Computed values

Formula & Symmetry & Method & Remark & Mixing enthalpy with respect to P4mm TiNbMoAl and P4mm TiTaMoAl [meV atom⁻¹] \\
\hline
Al$_3$Mo$_3$Nb$_2$TaTi$_3$ & Cmm2, no. 35 & TPSS & doubtful: it includes the strain energy of another functional's geometry & 0.266 \\